Calculated properties

Compound & Space group & System & Theory & Remark & Result \\
\hline
RuPt (110) surface & P4/nmm & 3.8 Å thick film & r2SCAN+D3(BJ)-ATM & - & density of states within about 0.2 eV of the Fermi level 1.392 states/eV per atom \\
AgIn5 (110) surface & P4/mmm & 6.9 Å thick film & r2SCAN meta-GGA & - & calculated band gap 0.00 eV \\
ordered LaPdAl0.5Ga1.5Ge & C2 & - & mBEEF & doubtful: it includes the strain energy of another functional's geometry & energy of mixing from LaPdGa2Ge and LaPdAl2Ge in the Imm2 structure 12.62 meV/atom \\
Au2Sn3 & R-3c & Cd substituting for Au, 1 in 12 & r2SCAN meta-GGA & - & substitution energy 0.75 eV \\
SnMoSe4 & Cm & - & mBEEF & doubtful: it includes the strain energy of another functional's geometry & energy of formation -0.14 eV/atom \\
RhFeNi2O6 & R3 & Fe_Rh^0, 40-atom supercell & r2SCAN meta-GGA & - & mean outward shift of the defect site's first shell of neighbours 0.012 Å; largest shift of a host atom 0.069 Å \\
La5Pd2Au & I4/mcm & Pd_Au^0, relative to the pure elements, supercell of 32 atoms & r2SCAN meta-GGA & - & defect formation energy 0.23 eV \\
Pb4CdTe5 (100) surface & C2/m & 7.7 Å thick film & HSE06 hybrid DFT & - & ionization energy 4.90 eV \\